Computed values

compound, space group, case, method, remark, result
tetragonal barium titanate, -, "Cr replacing Ba (CrBa), optimal growth conditions for doping, Cr at 0 eV and Ba at -2.76 eV on a chemical-potential scale where the pure elements are 0", r2SCAN with HSE06 band edges, the perfect host is probably unstable at 0 K; not checked against measurements, "defect formation energy ΔHD,q (q = +4, EF = EV) -4.95 eV; defect formation energy ΔHD,q (q = +3, EF = EV) -4.41 eV; defect formation energy ΔHD,q (q = +2, EF = EV) -2.38 eV; defect formation energy ΔHD,q (q = +1, EF = EV) -1.09 eV; defect formation energy ΔHD,q (q = 0, EF = EV) 1.30 eV; formation energy with the Fermi level at midgap 0.55 eV"
wurtzite CdSe, P63mc, "W on Cd's site, in the growth that favours it most, with chemical potentials relative to the elements of 0 eV for W and -0.53 eV for Cd", r2SCAN+rVV10 with HSE06 band edges, not checked against measurements, "defect formation energy ΔHD,q (q = +2, EF = EV) 0.91 eV; defect formation energy ΔHD,q (q = +1, EF = EV) 2.24 eV; formation energy with the Fermi level at midgap 2.49 eV"
cubic diamond (carbon), -, "Ru interstitial (Ru_i), under the most favourable growth conditions for the dopant, Δμ_Ru = 0 eV relative to the elemental phase", r2SCAN with HSE06 band edges, a lower state may be missing; not checked against measurements, "defect formation energy ΔHD,q (q = -2, EF = EV) 29.48 eV"
rock-salt lead sulfide, -, "Ta interstitial (Ta_i), under the most favourable growth conditions for the dopant, Δμ_Ta = -1.4 eV relative to the elemental phase", r2SCAN+rVV10 with HSE06 band edges, a lower state may be missing; an unsure finite-size correction; not checked against measurements, "defect formation energy ΔHD,q (q = +5, EF = EV) 0.51 eV; formation energy with the Fermi level at midgap 2.52 eV"
α-molybdenum ditelluride, -, "Si replacing Te (SiTe), chemical potentials referenced to the elemental phases", DFT-HSE06, a lower state may be missing; not checked against measurements, "defect formation energy ΔHD,q (q = -1, EF = EV) 2.56 eV"
bixbyite indium oxide, -, "Li interstitial (Li_i), under the most favourable growth conditions for the dopant, Δμ_Li = -1.64 eV relative to the elemental phase", r2SCAN with HSE06 band edges + a hydrogenic model with r2SCAN's band mass, a lower state may be missing; not checked against measurements, "defect formation energy ΔHD,q (q = 0, EF = EV) 0.45 eV"
monoclinic arsenic triselenide, No. 12, "Cu interstitial (Cu_i), under the most favourable growth conditions for the dopant, Δμ_Cu = -0.25 eV relative to the elemental phase", r2SCAN+rVV10 with HSE06 band edges, a lower state may be missing; the defect may not keep this charge in a larger cell; not checked against measurements, "defect formation energy ΔHD,q (q = +2, EF = EV) 0.26 eV"
HfZrO4, P21, "Zn on Hf's site, an ordered alloy, in the growth that favours it most, with chemical potentials relative to the elements of -2.18 eV for Zn and -9.21 eV for Hf", r2SCAN with HSE06 band edges, not checked against measurements, "defect formation energy ΔHD,q (q = 0, EF = EV) 3.43 eV; defect formation energy ΔHD,q (q = -2, EF = EV) 5.94 eV; formation energy with the Fermi level at midgap 0.23 eV"
cubic boron nitride, No. 216, "Fe replacing B (FeB), optimal growth conditions for doping, Fe at 0 eV and B at -1.6 eV on a chemical-potential scale where the pure elements are 0", r2SCAN with HSE06 band edges, not checked against measurements, "defect formation energy ΔHD,q (q = +2, EF = EV) 3.40 eV; defect formation energy ΔHD,q (q = +1, EF = EV) 3.17 eV; defect formation energy ΔHD,q (q = 0, EF = EV) 5.42 eV; defect formation energy ΔHD,q (q = -1, EF = EV) 9.00 eV; defect formation energy ΔHD,q (q = -2, EF = EV) 14.75 eV; formation energy with the Fermi level at midgap 5.42 eV"
zinc-blende BP, F-43m, "La on B's site, in the growth that favours it most, with chemical potentials relative to the elements of -3.45 eV for La and -0.79 eV for B", r2SCAN with HSE06 band edges, not converged with the cell's size; an unsure finite-size correction; not checked against measurements, "defect formation energy ΔHD,q (q = +2, EF = EV) 8.90 eV"
YAG (Y3Al5O12), Ia-3d, "Ni on Al's site, on the 16a site with 6 O neighbours at a mean 1.92 Å, in the growth that favours it most, with chemical potentials relative to the elements of -1.31 eV for Ni and -6.84 eV for Al", r2SCAN with HSE06 band edges, the defect may not keep this charge in a larger cell; not checked against measurements, "defect formation energy ΔHD,q (q = -2, EF = EV) 10.19 eV"
monoclinic zirconia, No. 14, "As replacing O (AsO), 4e Wyckoff site, 3 Zr + 1 O neighbours, mean distance 2.21 Å, chemical potentials set to the elemental phases", DFT-HSE06, an unsure finite-size correction; not checked against measurements, "defect formation energy ΔHD,q (q = +5, EF = EV) -5.11 eV"
gallium nitride, -, "Pt interstitial (Pt_i), under the most favourable growth conditions for the dopant, Δμ_Pt = -1.36 eV relative to the elemental phase", r2SCAN with HSE06 band edges, a lower state may be missing; not checked against measurements, "defect formation energy ΔHD,q (q = +2, EF = EV) 6.08 eV; defect formation energy ΔHD,q (q = +1, EF = EV) 6.85 eV; defect formation energy ΔHD,q (q = 0, EF = EV) 8.41 eV; formation energy with the Fermi level at midgap 8.41 eV"
monoclinic GaAl7N8, No. 8, "W interstitial (W_i), ordered alloy, chemical potentials referenced to the elemental phases", DFT-HSE06, a lower state may be missing; an unsure finite-size correction; a hybrid suits this metal reservoir poorly; not checked against measurements, "defect formation energy ΔHD,q (q = +5, EF = EV) 1.24 eV"
tetragonal GeSi3, No. 115, "Pt replacing Si (PtSi), ordered alloy, 4-fold Si-coordinated 1c site, mean host bond length 2.36 Å, optimal growth conditions for incorporation on this site, μ(Pt) = -1.38 eV and μ(Si) = 0 eV with respect to the elements", r2SCAN with HSE06 band edges, not checked against measurements, "defect formation energy ΔHD,q (q = +2, EF = EV) 1.29 eV; defect formation energy ΔHD,q (q = +1, EF = EV) 1.32 eV; defect formation energy ΔHD,q (q = 0, EF = EV) 1.66 eV; defect formation energy ΔHD,q (q = -1, EF = EV) 2.37 eV; defect formation energy ΔHD,q (q = -2, EF = EV) 3.65 eV; formation energy with the Fermi level at midgap 1.66 eV"
hexagonal lanthanum oxide, No. 164, "Mo interstitial (Mo_i), under the most favourable growth conditions for the dopant, Δμ_Mo = 0 eV relative to the elemental phase", r2SCAN with HSE06 band edges, a lower state may be missing; an unsure finite-size correction; not checked against measurements, "defect formation energy ΔHD,q (q = +6, EF = EV) -10.80 eV; defect formation energy ΔHD,q (q = +5, EF = EV) -8.91 eV; defect formation energy ΔHD,q (q = +4, EF = EV) -7.21 eV"
indium phosphide, -, "Cu interstitial (Cu_i), under the most favourable growth conditions for the dopant, Δμ_Cu = 0 eV relative to the elemental phase", r2SCAN+rVV10 with HSE06 band edges, a lower state may be missing; not checked against measurements, "defect formation energy ΔHD,q (q = +1, EF = EV) 0.32 eV; formation energy with the Fermi level at midgap 1.03 eV"
alpha-alumina, -, "Si replacing Al (SiAl), optimal growth conditions for doping, Si at 0 eV and Al at -1.44 eV on a chemical-potential scale where the pure elements are 0", r2SCAN with HSE06 band edges, not checked against measurements, "defect formation energy ΔHD,q (q = +1, EF = EV) -3.43 eV; defect formation energy ΔHD,q (q = -1, EF = EV) 11.27 eV; formation energy with the Fermi level at midgap 0.62 eV"
rhombohedral indium gallium zinc oxide, No. 160, "Si replacing In (SiIn), optimal growth conditions for doping, Si at -3.15 eV and In at -0.02 eV on a chemical-potential scale where the pure elements are 0", r2SCAN with HSE06 band edges, not checked against measurements, "defect formation energy ΔHD,q (q = +1, EF = EV) -0.86 eV; formation energy with the Fermi level at midgap 0.65 eV"
zeta-niobium pentoxide, -, "Zr replacing Nb (ZrNb), optimal growth conditions for doping, Zr at -9.04 eV and Nb at -7.36 eV on a chemical-potential scale where the pure elements are 0", r2SCAN with HSE06 band edges, not checked against measurements, "defect formation energy ΔHD,q (q = -1, EF = EV) 3.09 eV; formation energy with the Fermi level at midgap 1.06 eV"
4H-SiC, P63mc, "Ba on C's site, on the 2b site with 4 Si neighbours at a mean 1.88 Å, in the growth that favours it most, with chemical potentials relative to the elements of -0.74 eV for Ba and -0.28 eV for C", r2SCAN with HSE06 band edges, not converged with the cell's size; an unsure finite-size correction; not checked against measurements, "defect formation energy ΔHD,q (q = +6, EF = EV) 7.65 eV; defect formation energy ΔHD,q (q = +4, EF = EV) 7.90 eV; defect formation energy ΔHD,q (q = +3, EF = EV) 8.52 eV"
wurtzite CdS, P63mc, "P on S's site, in the growth that favours it most, with chemical potentials relative to the elements of -0.24 eV for P and -1.53 eV for S", r2SCAN+rVV10 with HSE06 band edges + a polaron self-interaction correction, not checked against measurements, "defect formation energy ΔHD,q (q = 0, EF = EV) 1.36 eV"
ferroelectric lithium tantalate, No. 161, "Mo replacing Li (MoLi), optimal growth conditions for doping, Mo at 0 eV and Li at -2.26 eV on a chemical-potential scale where the pure elements are 0", r2SCAN with HSE06 band edges, an unsure finite-size correction; not checked against measurements, "defect formation energy ΔHD,q (q = +5, EF = EV) -14.83 eV; defect formation energy ΔHD,q (q = +4, EF = EV) -12.30 eV; formation energy with the Fermi level at midgap -1.42 eV"
rutile magnesium fluoride, No. 136, "Al replacing Mg (AlMg), optimal growth conditions for doping, Al at 0 eV and Mg at -1.19 eV on a chemical-potential scale where the pure elements are 0", r2SCAN with HSE06 band edges, not checked against measurements, "defect formation energy ΔHD,q (q = +1, EF = EV) -6.29 eV; defect formation energy ΔHD,q (q = -1, EF = EV) 12.22 eV; formation energy with the Fermi level at midgap -1.55 eV"